Computed values

Compound; Symmetry; Case; Theory; Remark; Result
W2Mo; Fmmm; (001) surface, 13.5 Å film; GGA-PBE; -; E_vac − E_F 4.78 eV
barium silver arsenide BaAg2As2; I4/mmm, tetragonal; (100) facet, film thickness 4.5 Å; GGA-PBE; doubtful; E_vac − E_F 2.54 eV
ordered InP0.25As0.25Sb0.5; R3m, rhombohedral; neutral V_P, 32-atom cell, μ_i = μ_i(pure element); PET-OMat-S (machine-learned potential); -; energy of formation 1.69 eV
NbCu intermetallic; P6_3/mmc, hexagonal; (10-10) facet, film thickness 6.9 Å; GGA-PBEsol; -; computed energy gap 0.00 eV